Computed values

Task: estimate the r2SCAN+rVV10 result for Hf2SSe3 (P-1) (on the lattice of Ti2SSe3).
Answer: mean distance to the nearest neighbour 2.549 Å and mean distance from the Hf site to its 6 nearest neighbours 2.587 Å

Task: estimate the PBEsol result for KNCO (R3m) (remark: without LO-TO splitting).
Answer: top optical phonon 2232 cm-1

Task: estimate the PBEsol result for LiTlS (P3m1) (+1.12% shear strain between [0001] and [1-100]) (remark: without LO-TO splitting).
Answer: top optical phonon 374 cm-1

Q: What does r2SCAN+D4 give for K2Cd2F4BrCl (I4mm) (remark: without LO-TO splitting)?
A: The top optical phonon is 443 cm-1.

Q: What does HISS give for WRu2Zn (Fm-3m) (at 10 GPa)?
A: The density of states within about 0.2 eV of the Fermi level is 0.046 states/eV per atom.

Task: estimate the LAK result for HfZr2Ti3Nb3Ga3 (Cmm2) (remark: doubtful: it includes the strain energy of another functional's geometry).
Answer: energy of mixing from HfTiNbGa and ZrTiNbGa in the P4mm structure 0.571 meV/atom

Q: What does SevenNet-l3i5 (machine-learned potential) give for Ag2HgPbTe4 (I-42m)?
A: The energy of formation is -0.13 eV/atom.

Q: What does MACE-MPA-0 (machine-learned potential) give for In4AuAs5 (Imm2)?
A: The energy of formation is -0.14 eV/atom.

Task: estimate the r2SCAN result for Mo3Pb (Pm-3n).
Answer: volume 17.1 Å³/atom

Task: estimate the r2SCAN+D3(BJ) result for SnSTe (R-3m).
Answer: density of states within about 0.2 eV of the Fermi level 0.248 states/eV per atom

Q: What does HSE03 give for TaWGe2 (Pm)?
A: The calculated band gap is 0.00 eV.

Task: estimate the PBEsol result for Na2HPS4 (P1) (remark: without LO-TO splitting).
Answer: top optical phonon 2283 cm-1

Task: estimate the HSE06 result for double perovskite Ba2ScNbO6.
Answer: calculated smallest direct gap 4.196 eV

Q: What does vdW-DF3-opt1 give for Al2PAs (P3m1) (on the lattice of Ga2PAs)?
A: The calculated band gap is 1.63 eV.

Q: What does PBEsol give for Hf2TaIrO8 (Cmm2)?
A: The volume is 11.8 Å³/atom.

Task: estimate the MACE-MPA-0 (machine-learned potential) result for LaIrGe2Si (I4mm).
Answer: volume 19.5 Å³/atom